Calculated properties

Calculations on WCo2Rh (Cmcm) with DFT-r2SCAN yield a tungsten 5d occupation number per atom of 5.0, an occupied W 5d band center relative to the Fermi level of -3.38 eV, a cobalt 3d occupation number per atom of 7.8, an occupied Co 3d band center relative to the Fermi level of -2.33 eV, a rhodium 4d occupation number per atom of 8.2 and an occupied Rh 4d band center relative to the Fermi level of -3.45 eV.
Calculations on ZrCoGa2 (I4mm) with DFT-r2SCAN yield a density of 7.94 g/cc.
Calculations on Al1 Ca3 Ga1 Sn2 (Imm2) with DFT-r2SCAN yield a DOS at E_F with SOC of 0.26 per eV per atom.
With DFT-HSE06, we obtain for Cl3 P1 (Pnma) a calculated band gap E_g of 4.88 eV.
With r²SCAN+rVV10, we obtain for As1 Te2 Zr2 (R-3m) a plasma frequency ω_p of 3.63 eV, an RMS Fermi velocity of 6.30 ×10⁵ m/s, a bulk resistivity × electron mean free path of 24.1 ×10⁻¹⁶ Ω m², a minimum plasma frequency of 1.85 eV, a Drude plasma energy (maximum over directions) of 4.24 eV and a ρλ product along the best axis of 17.6 ×10⁻¹⁶ Ω m².
Calculations on La2 N6 P2 Ti1 (R-3m) with DFT-r2SCAN yield a mean Bader atomic volume of lanthanum of 19.1 Å^3, a mean Bader atomic volume of titanium of 7.1 Å^3, a mean Bader atomic volume of phosphorus of 5.2 Å^3 and a mean Bader atomic volume of nitrogen of 14.0 Å^3.
With DFT-r2SCAN, we obtain for F7 Sc1 Sn1 (P21/c) a mean Bader atomic volume of scandium of 8.1 Å^3, a mean Bader atomic volume of tin of 9.2 Å^3 and a mean Bader atomic volume of fluorine of 13.9 Å^3.
With r²SCAN+U+rVV10 shifted to the HSE06 gap, we obtain for NaNiAl3Cl12 (P21/c) a principal index of refraction at λ = 589 nm with vibration direction 13° from c of 1.64, a refractive index at 589 nm for light polarized along b of 1.66 and a n (λ = 589 nm, E at 28° to a) of 1.67.